{"formula": "Sn2GeSiO8", "sg": "I-4", "xc": "MACE-MPA-0 (machine-learned potential)", "incompressibility [GPa]": 191}
{"formula": "Ga5P4As", "sg": "R3m", "xc": "PBEsol", "incompressibility [GPa]": 82}
{"formula": "BaSeO3 (barium selenite)", "sg": "P2_1/m", "case": "on the lattice of SrSeO3", "xc": "PBEsol", "incompressibility [GPa]": 90}
{"formula": "hexagonal indium nitride", "xc": "PBEsol", "incompressibility [GPa]": 135, "measured": "bulk modulus = 144 GPa (wurtzite, X-ray diffraction)"}
{"formula": "2H-silicon carbide", "xc": "r2SCAN", "incompressibility [GPa]": 228, "measured": "SiC (phase not stated): bulk modulus = 226.5 GPa (ceramic, hot-pressed with AlN sintering aid, ultrasonic)"}
{"formula": "double perovskite Cs2AgInBr6", "sg": "Fm-3m", "xc": "PET-OMat-S (machine-learned potential)", "incompressibility [GPa]": 22}
{"formula": "AlNO4", "sg": "P3_221", "xc": "MACE-MPA-0 (machine-learned potential)", "incompressibility [GPa]": 83}
{"formula": "HfPtS4", "sg": "P2/m", "xc": "MACE-MPA-0+D3(BJ) (machine-learned potential)", "incompressibility [GPa]": 50}
{"formula": "AgNbO3 (silver niobate)", "sg": "Fd-3m", "xc": "r2SCAN", "incompressibility [GPa]": 134}
{"formula": "Hg3S2Te", "sg": "P3m1", "xc": "LDA", "incompressibility [GPa]": 57}
{"formula": "PtPdSe2S2", "sg": "P21", "xc": "rev-vdW-DF2", "incompressibility [GPa]": 46}
{"formula": "MgCo2O4", "sg": "Pmmn", "xc": "PBE", "incompressibility [GPa]": 157}
{"formula": "PbBi2TiO6", "sg": "R3", "xc": "PBEsol", "incompressibility [GPa]": 86}
{"formula": "C15 HfZn2", "xc": "PET-OMat-S (machine-learned potential)", "incompressibility [GPa]": 110}
{"formula": "ZrNbN2", "sg": "P4/mmm", "xc": "PBEsol", "incompressibility [GPa]": 298}
{"formula": "Mg2CdHg2Te5", "sg": "I-4m2", "xc": "MACE-MPA-0 (machine-learned potential)", "incompressibility [GPa]": 34}
{"formula": "Ag3Bi2PSe6", "sg": "P-3m1", "xc": "PET-MAD-S 1.6 (machine-learned potential)", "incompressibility [GPa]": 61}
{"formula": "ordered GaAs0.5Sb0.5", "sg": "P-4m2", "case": "on the lattice of In2AsSb", "xc": "PET-OMat-S (machine-learned potential)", "incompressibility [GPa]": 17}
{"formula": "Au2BiS3", "sg": "P21/c", "xc": "PET-OMat-S (machine-learned potential)", "incompressibility [GPa]": 30}
{"formula": "K3P (potassium phosphide)", "sg": "P6_3/mmc", "case": "on the lattice of K3As", "xc": "PET-OMAD-S (machine-learned potential)", "incompressibility [GPa]": 11}
{"formula": "beta-silver iodide", "sg": "P6_3mc", "xc": "LDA", "incompressibility [GPa]": 41, "measured": "bulk modulus = 24 GPa (β)"}
{"formula": "lutetium hafnate pyrochlore", "xc": "PBEsol", "incompressibility [GPa]": 182}
{"formula": "Li2Pb2Mg2O5", "sg": "P-3m1", "xc": "MACE-MPA-0 (machine-learned potential)", "incompressibility [GPa]": 101}
{"formula": "FeCoNi2", "sg": "Pmm2", "xc": "EAM (force field)", "incompressibility [GPa]": 160}
{"formula": "trigonal tellurium", "sg": "P3_121", "xc": "PBEsol+D3", "incompressibility [GPa]": 48, "measured": "bulk modulus = 22 GPa (trigonal)"}
{"formula": "ordered InAs0.5Sb0.5", "sg": "P-4m2", "xc": "PET-OMAD-S+D3(BJ) (machine-learned potential)", "incompressibility [GPa]": 53}
{"formula": "D023 HfAl3", "sg": "I4/mmm", "xc": "PET-OMat-S (machine-learned potential)", "incompressibility [GPa]": 104}
{"formula": "CuCl (copper(I) chloride)", "sg": "P6_3mc", "case": "on the lattice of CuBr", "xc": "GFN1-xTB (tight binding)", "incompressibility [GPa]": 28, "measured": "unstrained CuCl (sphalerite, F-43m): bulk modulus = 39.3 GPa"}
{"formula": "wurtzite boron arsenide", "sg": "P6_3mc", "xc": "GFN1-xTB (tight binding)", "incompressibility [GPa]": 156, "measured": "BAs (cubic, F-43m): bulk modulus = 148 GPa"}
{"formula": "WNb", "sg": "Cmmm", "xc": "MACE-MPA-0 (machine-learned potential)", "incompressibility [GPa]": 280}
{"formula": "NiPdSi2", "sg": "P2_1/m", "xc": "MACE-MPA-0 (machine-learned potential)", "incompressibility [GPa]": 159}
{"formula": "RuMoN2", "sg": "R-3m", "xc": "PET-MAD-S 1.6 (machine-learned potential)", "incompressibility [GPa]": 283}